Computed values

When TaNbVN3 (#143) is calculated with r²SCAN, the volume is 11 Å³/atom. We ran GGA-PBEsol on SnGe7Si4 (#1) and found that its volume is 23 Å³/atom. We ran HSE12s on GePb5C2 (#160) and found that its volume is 25 Å³/atom. We ran PET-OMat-S (machine-learned potential) on TaAgPtZn (#119) and found that its volume is 16 Å³/atom. We ran vdW-DF3-opt2 on TiRu2PtAl2 (#65) and found that its volume is 14 Å³/atom. When MgAg2SiSe4 (#121) is calculated with PET-OMat-S (machine-learned potential), the volume is 26 Å³/atom. We ran HSE on magnesium metastannate (MgSnO3) (#38) and found that its volume is 17 Å³/atom. We ran Hartree-Fock on PbTi2O5 (#5) and found that its volume is 13 Å³/atom. When Ca2LaCu (#99) is calculated with HSE, the volume is 33 Å³/atom. We ran GGA-PBEsol on chalcopyrite ZnSnN2 (I-42d) and found that its volume is 13 Å³/atom. When aluminum monoxycarbide (Al2CO) (#115) is calculated with LDA, the volume is 11 Å³/atom. We ran MS1 on MgLuYAl (#216) and found that its volume is 24 Å³/atom.